crystal, symmetry, system, functional, result
NbVSi, P4/nmm, -, OFR2, formation energy from the elements -0.63 eV per atom
RuSn2, I4/mcm, biaxially strained by +2% in the (110) plane, PBEsol, "electronic DOS in a window of about ±0.2 eV centered on the Fermi energy 0.645 states/eV per atom; strain energy per atom 11.22 meV/atom; average in-plane normal stress (+ tensile, − compressive) 4.417 GPa"
Cd3SnSe4, Pm-3m, -, r2SCAN, electronic DOS in a window of about ±0.4 eV centered on the Fermi energy 0.145 states/eV per atom; G_H 31.52 GPa; Hill-averaged Young's modulus 81.60 GPa; Γ-point frequency of the computational cell's topmost phonon branch 150.7 cm⁻¹; mixing energy relative to CdSe and SnSe in the Fm-3m structure 1.992 meV/atom; VRH Poisson's ratio 0.294
CaCdAl8O14, C2, -, PBEsol, formation energy from the elements -2.89 eV per atom